First-principles data

According to DFT-HSE06, the point defect Te_O in monoclinic HfO2 (space group P21/c) (on the O site with 3 Hf neighbours at a mean 2.08 Å, net spin 0 μB at charge +2 and 1 μB at charge +1) (remark: it has rearranged away from the named sites; one charge is never the lowest (negative U); such values missed their lab check) has a relaxation energy in charge state +2, from the equilibrium geometry of charge state +1 of 1.63 eV, a Huang–Rhys S of the final charge state +2 after a vertical transition at the geometry of charge state +1 of 65, an effective mode energy in charge state +2, one-dimensional +2/+1 configuration coordinate of 22 meV, a relaxation energy in charge state +1, from the equilibrium geometry of charge state +2 of 1.75 eV, a Huang–Rhys S of the final charge state +1 after a vertical transition at the geometry of charge state +2 of 82 and an effective mode energy in charge state +1, one-dimensional +2/+1 configuration coordinate of 19 meV.